First-principles data

With HSE06, we obtain for a vacancy of O next to interstitial H in monoclinic HfO2 (P21/c) (remark: the atom fills the vacancy) a binding energy (positive if they attract) (Fermi level at mid-gap) of 0.93 eV and a binding energy (positive if they attract) (between neutral defects) of 3.05 eV.